Crystal, Symmetry, Method, Result, experiment
ZrSi2O6, C2/c, Boltzmann equation in r2SCAN, "share of the lattice thermal conductivity that is tunnelling between modes at 300 K by the Boltzmann equation in r2SCAN 3.72 %; ratio of the best direction's lattice thermal conductivity to the worst's at 300 K by the Boltzmann equation in r2SCAN 1.64; lattice thermal conductivity in r2SCAN at 300 K in the worst direction 7.43 W/(m K); mean width of the phonons, as a share of their frequency, at 300 K by the Boltzmann equation in r2SCAN 1.19 %; mean lattice thermal conductivity at 300 K by the Boltzmann equation in r2SCAN 9.25 W/(m K)", -
Cu2Ga2Te3S, "C2, monoclinic", Boltzmann equation in r2SCAN, "share of the lattice thermal conductivity that is tunnelling between modes at 300 K by the Boltzmann equation in r2SCAN 0.93 %; ratio of the best direction's lattice thermal conductivity to the worst's at 300 K by the Boltzmann equation in r2SCAN 1.08; lattice thermal conductivity in its worst direction at 300 K by the Boltzmann equation in r2SCAN 6.92 W/(m K); mean width of the phonons, as a share of their frequency, at 300 K by the Boltzmann equation in r2SCAN 1.51 %; mean lattice thermal conductivity at 300 K by the Boltzmann equation in r2SCAN 7.13 W/(m K)", -
Cd2SnSiN4, "Pmn21, orthorhombic", Boltzmann equation in r2SCAN, "share of the lattice thermal conductivity that is tunnelling between modes at 300 K by the Boltzmann equation in r2SCAN 0.53 %; ratio of the best direction's lattice thermal conductivity to the worst's at 300 K by the Boltzmann equation in r2SCAN 1.41; lattice thermal conductivity in its worst direction at 300 K by the Boltzmann equation in r2SCAN 16.77 W/(m K); mean width of the phonons, as a share of their frequency, at 300 K by the Boltzmann equation in r2SCAN 0.64 %; mean lattice thermal conductivity in r2SCAN at 300 K 20.5 W/(m K)", -
Sc2SiTe, "R-3m, rhombohedral", Boltzmann equation in r2SCAN+rVV10, "share of the lattice thermal conductivity that is tunnelling between modes at 300 K by the Boltzmann equation in r2SCAN 0.72 %; mean width of the phonons, as a share of their frequency, in r2SCAN with dispersion forces at 300 K 0.7 %", -
CuBS2, I-42d, Boltzmann equation in r2SCAN, "share of the lattice thermal conductivity that is tunnelling between modes at 300 K by the Boltzmann equation in r2SCAN 1.93 %; ratio of the best direction's lattice thermal conductivity to the worst's at 300 K by the Boltzmann equation in r2SCAN 1.16; lattice thermal conductivity in its worst direction at 300 K by the Boltzmann equation in r2SCAN 10.99 W/(m K); mean width of the phonons, as a share of their frequency, at 300 K by the Boltzmann equation in r2SCAN 1.60 %; mean lattice thermal conductivity at 300 K by the Boltzmann equation in r2SCAN 11.60 W/(m K)", -
BiScS3, "R3c, rhombohedral", Boltzmann equation in r2SCAN, "share of the lattice thermal conductivity that is tunnelling between modes at 300 K by the Boltzmann equation in r2SCAN 16.47 %; ratio of the best direction's lattice thermal conductivity to the worst's at 300 K by the Boltzmann equation in r2SCAN 1.23; lattice thermal conductivity in its worst direction at 300 K by the Boltzmann equation in r2SCAN 2.07 W/(m K); mean width of the phonons, as a share of their frequency, at 300 K by the Boltzmann equation in r2SCAN 3.78 %; mean lattice thermal conductivity in r2SCAN at 300 K 2.23 W/(m K)", -
BaCaZnP2, Cmc21, Boltzmann equation in r2SCAN+rVV10, "share of the lattice thermal conductivity that is tunnelling between modes at 300 K by the Boltzmann equation in r2SCAN 4.39 %; ratio of the best direction's lattice thermal conductivity to the worst's at 300 K by the Boltzmann equation in r2SCAN 1.76; lattice thermal conductivity in its worst direction at 300 K by the Boltzmann equation in r2SCAN 2.20 W/(m K); mean width of the phonons, as a share of their frequency, at 300 K by the Boltzmann equation in r2SCAN 2.08 %; mean lattice thermal conductivity at 300 K by the Boltzmann equation in r2SCAN 2.88 W/(m K); mean lattice thermal conductivity in r2SCAN with dispersion forces at 300 K in grains of 50 nm 1.6 W/(m K)", -
Bi4O7, "P-1, triclinic", Boltzmann equation in r2SCAN+rVV10, "share of the lattice thermal conductivity that is tunnelling between modes at 300 K by the Boltzmann equation in r2SCAN 37.03 %; ratio of the best direction's lattice thermal conductivity to the worst's at 300 K by the Boltzmann equation in r2SCAN 1.62; lattice thermal conductivity in its worst direction at 300 K by the Boltzmann equation in r2SCAN 1.02 W/(m K); mean width of the phonons, as a share of their frequency, at 300 K by the Boltzmann equation in r2SCAN 5.52 %; mean lattice thermal conductivity at 300 K by the Boltzmann equation in r2SCAN 1.34 W/(m K); mean lattice thermal conductivity in r2SCAN with dispersion forces at 300 K in grains of 20 nm 0.995 W/(m K)", -
MoSeS, "P-3m1, trigonal", Boltzmann equation in r2SCAN+rVV10, "share of the lattice thermal conductivity that is tunnelling between modes at 300 K by the Boltzmann equation in r2SCAN 0.07 %; ratio of the best direction's lattice thermal conductivity to the worst's at 300 K by the Boltzmann equation in r2SCAN 38.64; lattice thermal conductivity in its worst direction at 300 K by the Boltzmann equation in r2SCAN 1.69 W/(m K); mean width of the phonons, as a share of their frequency, at 300 K by the Boltzmann equation in r2SCAN 0.26 %; mean lattice thermal conductivity at 300 K by the Boltzmann equation in r2SCAN 44.14 W/(m K)", -
In2SnTe, "I-42d, tetragonal", Boltzmann equation in r2SCAN+rVV10, "share of the lattice thermal conductivity that is tunnelling between modes at 300 K by the Boltzmann equation in r2SCAN 2.45 %; ratio of the best direction's lattice thermal conductivity to the worst's at 300 K by the Boltzmann equation in r2SCAN 1.12; lattice thermal conductivity in its worst direction at 300 K by the Boltzmann equation in r2SCAN 3.67 W/(m K); mean width of the phonons, as a share of their frequency, at 300 K by the Boltzmann equation in r2SCAN 2.02 %; mean lattice thermal conductivity at 300 K by the Boltzmann equation in r2SCAN 3.98 W/(m K)", -
SrSmAlO4, "I4mm, tetragonal", Boltzmann equation in r2SCAN, "share of the lattice thermal conductivity that is tunnelling between modes at 300 K by the Boltzmann equation in r2SCAN 5.94 %; ratio of the best direction's lattice thermal conductivity to the worst's at 300 K by the Boltzmann equation in r2SCAN 1.28; lattice thermal conductivity in r2SCAN at 300 K in the worst direction 6.03 W/(m K); mean width of the phonons, as a share of their frequency, at 300 K by the Boltzmann equation in r2SCAN 3.32 %; mean lattice thermal conductivity at 300 K by the Boltzmann equation in r2SCAN 7.14 W/(m K)", -
Mg7SiN6, Ibam, Boltzmann equation in r2SCAN, "share of the lattice thermal conductivity that is tunnelling between modes at 300 K by the Boltzmann equation in r2SCAN 10.67 %; ratio of the best direction's lattice thermal conductivity to the worst's at 300 K by the Boltzmann equation in r2SCAN 1.22; lattice thermal conductivity in r2SCAN at 300 K in the worst direction 7.30 W/(m K); mean width of the phonons, as a share of their frequency, at 300 K by the Boltzmann equation in r2SCAN 1.89 %; mean lattice thermal conductivity at 300 K by the Boltzmann equation in r2SCAN 8.35 W/(m K)", -
ilmenite-type MgGeO3, -, Boltzmann equation in r2SCAN, "share of the lattice thermal conductivity that is tunnelling between modes at 300 K by the Boltzmann equation in r2SCAN 2.00 %; ratio of the best direction's lattice thermal conductivity to the worst's at 300 K by the Boltzmann equation in r2SCAN 1.26; lattice thermal conductivity in its worst direction at 300 K by the Boltzmann equation in r2SCAN 14.46 W/(m K); mean width of the phonons, as a share of their frequency, at 300 K by the Boltzmann equation in r2SCAN 1.20 %; mean lattice thermal conductivity in r2SCAN at 300 K 17.0 W/(m K)", -
Na2VS2F, P-3m1, Boltzmann equation in r2SCAN+rVV10, "share of the lattice thermal conductivity that is tunnelling between modes at 300 K by the Boltzmann equation in r2SCAN 6.40 %; mean width of the phonons, as a share of their frequency, at 300 K by the Boltzmann equation in r2SCAN 2.54 %", -
AgCdInSe3, "Cm, monoclinic", Boltzmann equation in r2SCAN+rVV10, "share of the lattice thermal conductivity that is tunnelling between modes at 300 K by the Boltzmann equation in r2SCAN 12.79 %; ratio of the best direction's lattice thermal conductivity to the worst's at 300 K by the Boltzmann equation in r2SCAN 1.61; lattice thermal conductivity in its worst direction at 300 K by the Boltzmann equation in r2SCAN 0.63 W/(m K); mean width of the phonons, as a share of their frequency, at 300 K by the Boltzmann equation in r2SCAN 5.26 %; mean lattice thermal conductivity at 300 K by the Boltzmann equation in r2SCAN 0.78 W/(m K)", -
Mg3MnTe4, "P-4m2, tetragonal", Boltzmann equation in r2SCAN, "share of the lattice thermal conductivity that is tunnelling between modes at 300 K by the Boltzmann equation in r2SCAN 1.00 %; mean width of the phonons, as a share of their frequency, in r2SCAN at 300 K 0.9 %", -
MgGa2GeN4, "I-42m, tetragonal", Boltzmann equation in r2SCAN, "share of the lattice thermal conductivity that is tunnelling between modes at 300 K by the Boltzmann equation in r2SCAN 0.14 %; ratio of the best direction's lattice thermal conductivity to the worst's at 300 K by the Boltzmann equation in r2SCAN 1.01; lattice thermal conductivity in its worst direction at 300 K by the Boltzmann equation in r2SCAN 89.07 W/(m K); mean width of the phonons, as a share of their frequency, at 300 K by the Boltzmann equation in r2SCAN 0.41 %; mean lattice thermal conductivity in r2SCAN at 300 K 89.2 W/(m K)", -
CdBe3Se4, "R3m, rhombohedral", Boltzmann equation in r2SCAN, "share of the lattice thermal conductivity that is tunnelling between modes at 300 K by the Boltzmann equation in r2SCAN 1.19 %; ratio of the best direction's lattice thermal conductivity to the worst's at 300 K by the Boltzmann equation in r2SCAN 2.30; lattice thermal conductivity in its worst direction at 300 K by the Boltzmann equation in r2SCAN 5.91 W/(m K); mean width of the phonons, as a share of their frequency, at 300 K by the Boltzmann equation in r2SCAN 0.97 %; mean lattice thermal conductivity in r2SCAN at 300 K 11.0 W/(m K)", -
BaGa4O7, "C2/c, monoclinic", Boltzmann equation in r2SCAN, "share of the lattice thermal conductivity that is tunnelling between modes at 300 K by the Boltzmann equation in r2SCAN 8.28 %; ratio of the best direction's lattice thermal conductivity to the worst's at 300 K by the Boltzmann equation in r2SCAN 1.68; lattice thermal conductivity in its worst direction at 300 K by the Boltzmann equation in r2SCAN 3.70 W/(m K); mean width of the phonons, as a share of their frequency, at 300 K by the Boltzmann equation in r2SCAN 1.89 %; mean lattice thermal conductivity in r2SCAN at 300 K 4.65 W/(m K)", -
SrPd3O6, "Cmmm, orthorhombic", Boltzmann equation in r2SCAN, "share of the lattice thermal conductivity that is tunnelling between modes at 300 K by the Boltzmann equation in r2SCAN 0.51 %; mean width of the phonons, as a share of their frequency, at 300 K by the Boltzmann equation in r2SCAN 0.56 %", -
NaGaP, C2/m, Boltzmann equation in r2SCAN, "share of the lattice thermal conductivity that is tunnelling between modes at 300 K by the Boltzmann equation in r2SCAN 2.84 %; ratio of the best direction's lattice thermal conductivity to the worst's at 300 K by the Boltzmann equation in r2SCAN 2.55; lattice thermal conductivity in its worst direction at 300 K by the Boltzmann equation in r2SCAN 2.84 W/(m K); mean width of the phonons, as a share of their frequency, at 300 K by the Boltzmann equation in r2SCAN 2.48 %; mean lattice thermal conductivity in r2SCAN at 300 K 5.5 W/(m K)", -
MgCrO4, Cmcm, Boltzmann equation in r2SCAN, "share of the lattice thermal conductivity that is tunnelling between modes at 300 K by the Boltzmann equation in r2SCAN 3.34 %; ratio of the best direction's lattice thermal conductivity to the worst's at 300 K by the Boltzmann equation in r2SCAN 1.82; lattice thermal conductivity in its worst direction at 300 K by the Boltzmann equation in r2SCAN 7.33 W/(m K); mean width of the phonons, as a share of their frequency, at 300 K by the Boltzmann equation in r2SCAN 1.51 %; mean lattice thermal conductivity at 300 K by the Boltzmann equation in r2SCAN 9.64 W/(m K); mean lattice thermal conductivity in r2SCAN at 300 K in grains of 50 nm 6.1 W/(m K)", -
MgZnSi2P4, "I-4, tetragonal", Boltzmann equation in r2SCAN, "share of the lattice thermal conductivity that is tunnelling between modes at 300 K by the Boltzmann equation in r2SCAN 0.57 %; ratio of the best direction's lattice thermal conductivity to the worst's at 300 K by the Boltzmann equation in r2SCAN 1.01; lattice thermal conductivity in its worst direction at 300 K by the Boltzmann equation in r2SCAN 19.36 W/(m K); mean width of the phonons, as a share of their frequency, at 300 K by the Boltzmann equation in r2SCAN 0.70 %; mean lattice thermal conductivity in r2SCAN at 300 K 19.4 W/(m K)", -
CuHg2InSe4, Cm, Boltzmann equation in r2SCAN+rVV10, "share of the lattice thermal conductivity that is tunnelling between modes at 300 K by the Boltzmann equation in r2SCAN 17.03 %; mean width of the phonons, as a share of their frequency, at 300 K by the Boltzmann equation in r2SCAN 6.96 %", -
Zn2Ge3O8, P4332, Boltzmann equation in r2SCAN, "share of the lattice thermal conductivity that is tunnelling between modes at 300 K by the Boltzmann equation in r2SCAN 4.65 %; ratio of the best direction's lattice thermal conductivity to the worst's at 300 K by the Boltzmann equation in r2SCAN 1.00; lattice thermal conductivity in its worst direction at 300 K by the Boltzmann equation in r2SCAN 10.97 W/(m K); mean width of the phonons, as a share of their frequency, at 300 K by the Boltzmann equation in r2SCAN 1.44 %; mean lattice thermal conductivity in r2SCAN at 300 K 11.0 W/(m K)", -
Sb2AsSe2, "C2/m, monoclinic", Boltzmann equation in r2SCAN+D4, "share of the lattice thermal conductivity that is tunnelling between modes at 300 K by the Boltzmann equation in r2SCAN 6.46 %; mean lattice thermal conductivity at 300 K by the Boltzmann equation in r2SCAN 1.79 W/(m K); mean width of the phonons, as a share of their frequency, in r2SCAN with dispersion forces at 300 K 3.6 %; lattice thermal conductivity in r2SCAN with dispersion forces at 300 K in the worst direction 0.72 W/(m K); ratio of the best direction's lattice thermal conductivity to the worst's at 300 K by the Boltzmann equation in r2SCAN 4.89", -
chalcopyrite ZnSiAs2, I-42d, Boltzmann equation in r2SCAN+rVV10, "share of the lattice thermal conductivity that is tunnelling between modes at 300 K by the Boltzmann equation in r2SCAN 0.71 %; ratio of the best direction's lattice thermal conductivity to the worst's at 300 K by the Boltzmann equation in r2SCAN 1.12; lattice thermal conductivity in its worst direction at 300 K by the Boltzmann equation in r2SCAN 21.09 W/(m K); mean width of the phonons, as a share of their frequency, at 300 K by the Boltzmann equation in r2SCAN 0.44 %; mean lattice thermal conductivity at 300 K by the Boltzmann equation in r2SCAN 22.75 W/(m K)", thermal conductivity 0.14 W/(cm K) (300 K)
BeSnSb2, "I-42d, tetragonal", Boltzmann equation in r2SCAN+rVV10, "share of the lattice thermal conductivity that is tunnelling between modes at 300 K by the Boltzmann equation in r2SCAN 0.40 %; ratio of the best direction's lattice thermal conductivity to the worst's at 300 K by the Boltzmann equation in r2SCAN 1.14; lattice thermal conductivity in its worst direction at 300 K by the Boltzmann equation in r2SCAN 18.41 W/(m K); mean width of the phonons, as a share of their frequency, in r2SCAN with dispersion forces at 300 K 0.4 %; mean lattice thermal conductivity at 300 K by the Boltzmann equation in r2SCAN 20.17 W/(m K)", -
K3AsSe3, "P213, cubic", Boltzmann equation in r2SCAN+rVV10, "share of the lattice thermal conductivity that is tunnelling between modes at 300 K by the Boltzmann equation in r2SCAN 41.75 %; ratio of the best direction's lattice thermal conductivity to the worst's at 300 K by the Boltzmann equation in r2SCAN 1.00; lattice thermal conductivity in its worst direction at 300 K by the Boltzmann equation in r2SCAN 0.35 W/(m K); mean width of the phonons, as a share of their frequency, at 300 K by the Boltzmann equation in r2SCAN 5.10 %; mean lattice thermal conductivity at 300 K by the Boltzmann equation in r2SCAN 0.35 W/(m K)", -
CaV2O6, "C2/m, monoclinic", Boltzmann equation in r2SCAN, "share of the lattice thermal conductivity that is tunnelling between modes at 300 K by the Boltzmann equation in r2SCAN 10.81 %; ratio of the lattice thermal conductivity in r2SCAN at 300 K in the best direction to that in the worst 3.68; lattice thermal conductivity in r2SCAN at 300 K in the worst direction 1.87 W/(m K); mean width of the phonons, as a share of their frequency, in r2SCAN at 300 K 3.8 %; mean lattice thermal conductivity at 300 K by the Boltzmann equation in r2SCAN 4.06 W/(m K)", -
HgGa4Sb4Te, R3m, Boltzmann equation in r2SCAN, "share of the lattice thermal conductivity that is tunnelling between modes at 300 K by the Boltzmann equation in r2SCAN 2.66 %; ratio of the best direction's lattice thermal conductivity to the worst's at 300 K by the Boltzmann equation in r2SCAN 3.94; lattice thermal conductivity in its worst direction at 300 K by the Boltzmann equation in r2SCAN 1.22 W/(m K); mean width of the phonons, as a share of their frequency, at 300 K by the Boltzmann equation in r2SCAN 2.20 %; mean lattice thermal conductivity at 300 K by the Boltzmann equation in r2SCAN 3.60 W/(m K); mean lattice thermal conductivity in r2SCAN at 300 K in grains of 20 nm 1.59 W/(m K)", -
Zn2GeS4, "I-42m, tetragonal", Boltzmann equation in r2SCAN, "share of the lattice thermal conductivity that is tunnelling between modes at 300 K by the Boltzmann equation in r2SCAN 0.64 %; ratio of the best direction's lattice thermal conductivity to the worst's at 300 K by the Boltzmann equation in r2SCAN 1.62; lattice thermal conductivity in its worst direction at 300 K by the Boltzmann equation in r2SCAN 10.40 W/(m K); mean width of the phonons, as a share of their frequency, at 300 K by the Boltzmann equation in r2SCAN 1.35 %; mean lattice thermal conductivity at 300 K by the Boltzmann equation in r2SCAN 12.56 W/(m K); mean lattice thermal conductivity in r2SCAN at 300 K in grains of 20 nm 2.21 W/(m K)", -